Computed values

| crystal | space group | theory | result |
|---|---|---|---|
| trigonal TcAgLiF6 | P-31c, No. 163 | r2SCAN | electron effective mass m_n* (density of states) 34 m₀; 300 K effective density of conduction-band states N_C 5e+21 cm⁻³; splitting between the lowest CB and the next like-spin CB 0.05 eV; m_h* 12 m₀; m_h* (DOS) 15 m₀; N_v at 300 K 1.4e+21 cm⁻³ |
| tetragonal AgAcOS | P4/nmm, No. 129 | r2SCAN | electron effective mass m_n* (density of states) 0.30 m₀; 300 K effective density of conduction-band states N_C 4e+18 cm⁻³; energy difference between the first and second conduction bands 1.70 eV; m_h* 0.90 m₀; m_h* (DOS) 1.7 m₀; N_v at 300 K 5.4e+19 cm⁻³ |